r²SCAN gives Y6SeS5 (space group C2/m) an average partial charge on yttrium by Bader partitioning of 1.72 e, an average partial charge on selenium by Bader partitioning of -1.57 e and an average partial charge on sulfur by Bader partitioning of -1.75 e.